DFT results

Within rev-vdW-DF2, the H-transfer step from adsorbed CNH to the Ru(10-15) surface, CNH* → CN* + H* (remark: not checked against measurements) is found to have a reaction energy (each species adsorbed separately) of -0.19 eV.